Within r2SCAN+rVV10, ordered LiSn0.5Si0.5Se2 (I-42m) is found to have an E_form of -0.84 eV/atom. Within HSE06+D3, LaYO2I2 (P2_1/m) is found to have an E_form of -2.99 eV/atom. Mn3As (Cmcm) was studied in r²SCAN, where its E_form equals -0.12 eV/atom. CuCd2Mn3O8 (P-1) was studied in r²SCAN, where its E_form equals -1.66 eV/atom. Within r²SCAN, TiVIn2 (P4/mmm) is found to have an E_form of -0.14 eV/atom. Cs2VTe3 (C2/m) was studied in r2SCAN+rVV10, where its E_form equals -0.92 eV/atom. MgVF4 (I4_1md) was studied in r2SCAN+U, where its E_form equals -3.42 eV/atom. MnCu2 (Fd-3m) was studied in PBE, where its E_form equals 0.13 eV/atom. D03 Fe3Ni was studied in PBE, where its E_form equals 0.03 eV/atom. cesium azide (P4/mmm) was studied in r2SCAN+rVV10, where its E_form equals -0.23 eV/atom. When CsN3 (I4/mcm) is measured, the formation enthalpy is -9.92 kJ/mol. La5IrPb3 (P63/mcm) was studied in PBE, where its E_form equals -0.66 eV/atom. Sr7Fe2O10 (R-3m) was studied in r²SCAN, where its E_form equals -2.61 eV/atom.